First-principles data

## ZrHf5Mg3N3 in Cm, #8
PBEsol results
mean distance from Zr to its 3 nearest neighbours: 2.260 Å
mean distance from Hf to its 3 nearest neighbours: 2.218 Å

## Ga3Zr4Hf2O3 in P1, #1
r2SCAN results
mean distance from Zr to its 3 nearest neighbours: 2.334 Å